Simulation summary

At the MACE-MPA-0 (machine-learned potential) level, PtMgO3 (space group R3c) shows an elastic stiffness constant C44 of 89.11 GPa, a νH of 0.318, an isotropic aggregate VP of 5.761 km/s, a transverse acoustic velocity vT in polycrystalline form of 2.974 km/s and a θD from the mean sound velocity of 448.2 K.

According to PET-OMat-S (machine-learned potential), PdPt5Fe4 (space group P4/mmm) has an elastic stiffness constant C44 of 92.76 GPa and a νH of 0.318.

According to PET-OMat-S (machine-learned potential), Al3PdRh2Hf3 (space group P-62m) has an elastic stiffness constant C44 of 86.65 GPa, a νH of 0.333, an isotropic aggregate VP of 4.610 km/s, a transverse acoustic velocity vT in polycrystalline form of 2.309 km/s and a θD from the mean sound velocity of 298.8 K.

According to SevenNet-l3i5 (machine-learned potential), Sr2ZrPbO6 (space group R3) has an elastic stiffness constant C44 of 49.75 GPa, a maximum phonon frequency at Γ (simulation cell) of 695.1 cm⁻¹, a νH of 0.299, an isotropic aggregate VP of 5.444 km/s, a transverse acoustic velocity vT in polycrystalline form of 2.915 km/s and a θD from the mean sound velocity of 394.1 K.

According to EAM (force field), W4Ti3 (space group R-3m) has an elastic stiffness constant C44 of 75.36 GPa, a νH of 0.293, an isotropic aggregate VP of 4.923 km/s, a transverse acoustic velocity vT in polycrystalline form of 2.662 km/s and a θD from the mean sound velocity of 346.0 K.

At the PBEsol level, Pb2BeMgAs4 (space group I-4) shows an elastic stiffness constant C44 of 31.46 GPa, a maximum phonon frequency at Γ (simulation cell) of 505.9 cm⁻¹, a νH of 0.307, an isotropic aggregate VP of 3.738 km/s, a transverse acoustic velocity vT in polycrystalline form of 1.974 km/s and a θD from the mean sound velocity of 222.4 K.

Experimentally, CdSiP2 (I-42d) has a Debye temperature of 282 K (chalcopyrite). According to r2SCAN, chalcopyrite CdSiP2 has an elastic stiffness constant C44 of 57.89 GPa, a νH of 0.281, an isotropic aggregate VP of 5.945 km/s, a transverse acoustic velocity vT in polycrystalline form of 3.281 km/s and a θD from the mean sound velocity of 393.0 K.

According to r2SCAN, Sn2Ag3AuNi6 (space group P3m1) has an elastic stiffness constant C44 of 34.05 GPa, a νH of 0.340, an isotropic aggregate VP of 4.375 km/s, a transverse acoustic velocity vT in polycrystalline form of 2.155 km/s and a θD from the mean sound velocity of 286.8 K.